According to r2SCAN, intermetallic Mg₃RhAu₂In₃ (#189) has a DOS at EF of 0.29 per eV per atom. At the r2SCAN level, intermetallic Hf₂Co₃Zn (#166) shows a DOS at EF of 0.80 per eV per atom.